Calculations on a neutral vacancy on the aluminum sublattice (VAl) (site 2 of 2) in In2GaAl3Sb6 (space group Pmm2, No. 25) (pure-element reservoirs, 48-atom supercell) with r2SCAN (remark: doubtful) yield a defect formation energy of 2.70 eV.